Simulation summary

a photodiode's simulation (drift-diffusion, with HSE06's gap and AMSET on r²SCAN's bands) gives In2Te2S (space group Cc) (wavelength: 405, thickness: 500, diameter: 20, bias: 1.2, gap: HSE06, bands: semilocal) a photodiode 3 dB bandwidth of 30.51 GHz, a QE at 405 nm of 100 %, an efficiency-bandwidth product of 30.51 GHz and a saturation current density J_sat of 4391.9 A/cm². a photodiode's simulation (drift-diffusion, with HSE06's gap and AMSET on r²SCAN's bands) predicts that Sr(NO3)2 (space group No. 205) (remark: for evenly absorbed light, since the calculation absorbs none) has a photodiode 3 dB bandwidth of 0.02 GHz and a saturation current density J_sat of 2.93 A/cm².